DFT results

AtFr(110) slab (Pm-3m), slab thickness = 16.5 Å; PBEsol; electron affinity 2.35 eV
2H-CuO2Y(11-20) slab, slab thickness = 5.3 Å; HSE06; electron affinity 1.53 eV
SrIn2I4 (C2/m), (001) surface, 16.4 Å film; r²SCAN; electron affinity 2.80 eV
BiLa2N(100) slab (P4/nmm), slab thickness = 9.5 Å; BEEF-vdW; electron affinity 2.75 eV
Zn5S4Te (I-4), (100) surface, 8.7 Å film; PBEsol+D3; electron affinity 3.60 eV
CaPb2Br6, S substituting for Br (next to 3 Pb) in a sheet, 1 in 18; HISS; electron affinity 6.16 eV
PbMn2I6 (C2/m), sheet, 2 layers; rVV10; electron affinity 4.44 eV
CrO5P (P4/n), nanosheet, thickness 1 layer; rVV10; electron affinity 5.75 eV
BaGaLiP2(100) slab (C2/m), slab thickness = 5.4 Å; r²SCAN+D3(BJ)-ATM; electron affinity 2.53 eV
Ge4S2SeTe (R3m), (11-20) surface, 7.8 Å film; r²SCAN; electron affinity 3.90 eV
ordered AgTe0.5S1.5(010) slab (Cc), slab thickness = 17.0 Å; HSE06; electron affinity 3.31 eV
Se10Sn2Ti2Zr (C2/m), nanosheet, thickness 1 layer; r²SCAN; electron affinity 5.42 eV
S2SnSr(100) slab (Pmn2_1), slab thickness = 8.3 Å; PBEsol; electron affinity 3.20 eV
CsNbTe4Tl2(100) slab (I-42m), slab thickness = 8.2 Å; PBEsol; electron affinity 3.90 eV
MgO6Ti3(11-20) slab (R-3), slab thickness = 5.2 Å; r²SCAN; electron affinity 3.76 eV
BrF2K3(100) slab (Immm), slab thickness = 8.5 Å; HSEsol; electron affinity 1.02 eV
BiCsF6Hg(11-20) slab (P312), slab thickness = 6.2 Å; HSE06; electron affinity 2.58 eV
ordered AgTe0.5S0.5(100) slab (Cmc2_1), slab thickness = 4.4 Å; r²SCAN; electron affinity 3.71 eV
AlInO3(100) slab (Pnma), slab thickness = 5.2 Å; r²SCAN; electron affinity 4.54 eV
Pb4CdS3Se2 (R3m), (11-20) surface, 4.2 Å film; r²SCAN; electron affinity 2.96 eV
AlIn2NP2(010) slab (Imm2), slab thickness = 9.8 Å; LDA; electron affinity 4.71 eV
Pb2SeSnTe2(11-20) slab (P3m1), slab thickness = 11.1 Å; SCAN; electron affinity 3.98 eV
S8Sn3Ti (P2/m), nanosheet, thickness 1 layer; r²SCAN+D3(BJ); electron affinity 5.95 eV
ordered InTe0.5Se0.5 (P-3m1), nanosheet, 2 ML; LDA; electron affinity 4.96 eV